Simulation summary

Calculations on a C atom (in C4H11NSi; bonded to 2 H, N and C; one of 2 alike) of reacted SiH3(NEt2) (split into C4H11NSi (on Al and Ru) and 2 × H (on Ru)) on clean RuAl(110) slab (areal coverage of 1.00 per square nanometer) with r2SCAN on r2SCAN+rVV10 geometries (remark: other products may be lower) yield a ground-state q_Bader(C) of 0.32 e, a C Bader charge (core-hole state, incl. hole charge) of -0.76 e and a Bader electron gain ΔN of the adsorbate in response to core ionization (overestimates the transferred charge) of 0.57.
Calculations on a C atom (bonded to 2 H and 2 C) of intact adsorbed EtCOOH on Ru(0001) slab with an ordered (2×2) overlayer of O adatoms in threefold hcp positions (¼ monolayer) (areal coverage of 0.99 per square nanometer) with r2SCAN on r2SCAN+rVV10 geometries (remark: the hole is probably overscreened in this small cell) yield a C Bader charge (core-hole state, incl. hole charge) of -1.06 e and a Bader electron gain ΔN of the adsorbate in response to core ionization (overestimates the transferred charge) of 0.40.
Calculations on a C atom (bonded to 3 H and C) of intact adsorbed acetylacetone (enol) on uncovered (110) face of molybdenum (areal coverage of 0.89 per square nanometer) with r2SCAN on r2SCAN+rVV10 geometries yield a ground-state q_Bader(C) of -0.06 e, a C Bader charge (core-hole state, incl. hole charge) of -1.14 e and a Bader electron gain ΔN of the adsorbate in response to core ionization (overestimates the transferred charge) of 0.63.
Calculations on a C atom (bonded to 2 H, O and C; one of 4 alike) of intact adsorbed Ti(OEt)4 on α-cristobalite SiO2(101) with 4.9 Q³ silanols/nm² (areal coverage of 0.61 per square nanometer) with r2SCAN on r2SCAN+rVV10 geometries yield a ground-state q_Bader(C) of 0.46 e, a C Bader charge (core-hole state, incl. hole charge) of -0.59 e, a Bader electron gain ΔN of the adsorbate in response to core ionization (overestimates the transferred charge) of 0.06 and a range (max − min) of C 1s shifts over like atoms in the initial-state approximation of 0.09 eV.
With r2SCAN on r2SCAN+rVV10 geometries, we obtain for a C atom (bonded to 3 H and C; one of 2 alike) of intact adsorbed SiH3(NEt2) on bare Si(100), with buckled dimers (p(2×2)) (coverage 0.85 per nm²) (remark: at best metastable, as a reacted form is lower) a ground-state q_Bader(C) of 0.09 e, a C Bader charge (core-hole state, incl. hole charge) of -1.10 e, a Bader electron gain ΔN of the adsorbate in response to core ionization (overestimates the transferred charge) of 0.17 and a range (max − min) of C 1s shifts over like atoms in the initial-state approximation of 0.25 eV.
With r2SCAN on r2SCAN+rVV10 geometries, we obtain for a C atom (bonded to 3 H and C) of intact adsorbed EtOH on a-Al2O3 (7.2 F/nm²) (areal coverage of 0.90 per square nanometer) (remark: one small patch, and a learned potential made the glass; the surface is metastable, as it has a lower form) a ground-state q_Bader(C) of 0.02 e, a C Bader charge (core-hole state, incl. hole charge) of -1.12 e and a Bader electron gain ΔN of the adsorbate in response to core ionization (overestimates the transferred charge) of 0.06.
With r2SCAN on r2SCAN+rVV10 geometries, we obtain for a C atom (bonded to 3 H and N; one of 8 alike) of intact adsorbed Hf(NMe2)4 on bare CoSi2(111), ending in a Si-Co-Si trilayer (coverage 0.91 per nm²) a ground-state q_Bader(C) of 0.29 e, a C Bader charge (core-hole state, incl. hole charge) of -0.81 e, a Bader electron gain ΔN of the adsorbate in response to core ionization (overestimates the transferred charge) of 0.51 and a range (max − min) of C 1s shifts over like atoms in the initial-state approximation of 0.16 eV.
With r2SCAN on r2SCAN+rVV10 geometries, we obtain for a C atom (in C2H5Zn; bonded to 2 H, C and Zn) of the adsorbed product of the step O-H* + ZnEt2 → O-ZnEt* + C2H6 on hydroxylated monoclinic HfO2(-111) surface (2.3 terminal OH/nm², 2.3 bridging OH/nm²) (areal coverage of 0.76 per square nanometer) (remark: the product may have lower forms) a ground-state q_Bader(C) of -0.24 e, a C Bader charge (core-hole state, incl. hole charge) of -1.13 e and a Bader electron gain ΔN of the adsorbate in response to core ionization (overestimates the transferred charge) of 0.17.
With r2SCAN on r2SCAN+rVV10 geometries, we obtain for a C atom (in C8H13Pt; bonded to H and 2 C, and to 2 W of the surface; one of 2 alike) of reacted Pt(MeCp)Me3 (split into C8H13Pt (on W) and CH3 (on W)) on uncovered (110) face of tungsten (areal coverage of 0.88 per square nanometer) (remark: other products may be lower) a ground-state q_Bader(C) of -0.40 e, a C Bader charge (core-hole state, incl. hole charge) of -1.20 e, a Bader electron gain ΔN of the adsorbate in response to core ionization (overestimates the transferred charge) of 0.83 and a range (max − min) of C 1s shifts over like atoms in the initial-state approximation of 0.08 eV.
Calculations on a C atom (bonded to 2 H, C and In; one of 2 alike) of intact adsorbed InEt3 on InGaZnO4 (amorphous, bare surface) (areal coverage of 0.86 per square nanometer) with r2SCAN on r2SCAN+rVV10 geometries (remark: one small patch, and a learned potential made the glass; at best metastable, as a reacted form is lower) yield a ground-state q_Bader(C) of -0.27 e, a C Bader charge (core-hole state, incl. hole charge) of -1.12 e and a Bader electron gain ΔN of the adsorbate in response to core ionization (overestimates the transferred charge) of 0.15.
Calculations on a C atom (in C4F4; bonded to 2 C, and to Zr of the surface) of reacted hexafluorobutadiene (split into C4F4 (on O and Zr) and 2 × F (on Zr)) on bare monoclinic ZrO2(-111) (coverage 0.75 per nm²) with r2SCAN on r2SCAN+rVV10 geometries (remark: other products may be lower) yield a ground-state q_Bader(C) of 0.08 e.
With r2SCAN on r2SCAN+rVV10 geometries, we obtain for a C atom (bonded to H, O and C, and to Ti of the surface) of intact adsorbed MeCHO on clean TiN(100) slab (areal coverage of 0.86 per square nanometer) a ground-state q_Bader(C) of 0.25 e, a C Bader charge (core-hole state, incl. hole charge) of -0.59 e and a Bader electron gain ΔN of the adsorbate in response to core ionization (overestimates the transferred charge) of 0.60.
With r2SCAN on r2SCAN+rVV10 geometries, we obtain for a C atom (in C5H7O2; bonded to 3 H and C; one of 2 alike) of reacted acetylacetone (enol) (split into C5H7O2 (on N and Si) and H (on N)) on pristine β-Si3N4(0001) (areal coverage of 0.67 per square nanometer) (remark: the surface is metastable, as it has a lower form; other products may be lower) a ground-state q_Bader(C) of 0.01 e, a C Bader charge (core-hole state, incl. hole charge) of -1.09 e, a Bader electron gain ΔN of the adsorbate in response to core ionization (overestimates the transferred charge) of 0.27 and a range (max − min) of C 1s shifts over like atoms in the initial-state approximation of 0.09 eV.